Simulation summary

A neutral bismuth vacancy defect (12-fold site) in tetragonal Bi3La7N2 [#139] (pure-element reservoirs, 24-atom supercell) was studied in r2SCAN meta-GGA, where its energy of formation equals 4.24 eV. Within HSE12, the (100) surface of GdCuGa3 [I4mm] (6.1 Å film) (remark: doubtful: it includes the strain energy of another functional's geometry) is found to have a γ_surf of 1.22 J m⁻². Within WC, a silicon-on-phosphorus substitution in trigonal CrLaP2O8 [#147] (substitution level 1/6) (remark: doubtful: it includes the strain energy of another functional's geometry) is found to have an energy of substitution of -0.04 eV. Within HSE06 hybrid DFT, rhombohedral SnGe3Se3Te(11-20) [#160] (d_slab = 10.1 Å) is found to have a theoretical direct band gap of 1.260 eV. Within optPBE-vdW, tetragonal TiHfGe(001) [#139] (d_slab = 22.1 Å) (remark: doubtful: it includes the strain energy of another functional's geometry) is found to have a γ_surf of 1.89 J m⁻². Within HSE06 hybrid DFT, a thallium-on-aluminum substitution in tetragonal AlNi3Ca2Si4 [#115] (substitution level 1/4) is found to have an electronic DOS in a window of about ±0.4 eV centered on the Fermi energy of 0.300 states/eV per atom. Within MACE-MPA-0 (machine-learned potential), Mg substituting for Sc in Sc2RuNi [Fm-3m] (1 in 16) is found to have an energy of substitution of 0.96 eV. Within HISS, TiTa5W6 [Immm] is found to have an electronic DOS in a window of about ±0.4 eV centered on the Fermi energy of 0.742 states/eV per atom. A chromium-on-manganese substitution in L21 GaIr2Mn (substitution level 1/8) was studied in DFT (PBEsol), where its electronic DOS in a window of about ±0.4 eV centered on the Fermi energy equals 0.525 states/eV per atom, its spin polarization P close to the Fermi level equals 87.25 %, its total spin magnetic moment of the cell equals 31.19 Bohr magnetons and its maximum local spin moment equals 3.427 Bohr magnetons. Within MACE-MPA-0 (machine-learned potential), hexagonal Mn6Ge2P [#189] is found to have an elastic constant C44 of 101.8 GPa, a polycrystalline Poisson's ratio ν (Hill average) of 0.271, a longitudinal sound speed in the polycrystalline material of 5.432 km/s, a polycrystalline transverse sound velocity of 3.046 km/s and a Debye temperature from elastic constants of 430.1 K. Within MS-B86bl, the (101) surface of NbIr [P4/mmm] (4.6 Å film) (remark: doubtful: the cells may differ in a second way, such as a distortion that only some of them made, so their differences needn't come from the stated change) is found to have an electronic DOS in a window of about ±0.2 eV centered on the Fermi energy of 0.833 states/eV per atom. Within DFT (PBEsol), neutral silicon on the palladium site in rhombohedral Pd6Ba2SiP [#166] (pure-element reservoirs, 30-atom supercell) is found to have an energy of formation of 0.78 eV. Within r²SCAN-L, Mg4Pt2PdAu [R-3m] is found to have an electronic DOS in a window of about ±0.4 eV centered on the Fermi energy of 0.328 states/eV per atom. Li2TlAsI6 [R-3] was studied in PET-MAD-S 1.6 (machine-learned potential), where its volume equals 38.9 A^3/atom. Within r2SCAN meta-GGA, BaSrCa2Zn2N4 [Amm2] is found to have a CBM effective mass of 0.39 m_0. Within HSE06 hybrid DFT, the (100) surface of GaAs [P42/mnm] (10.4 Å film) is found to have a theoretical direct band gap of 1.694 eV. As measured, bulk GaAs (F-43m) has a band gap of 1.43 eV (bulk).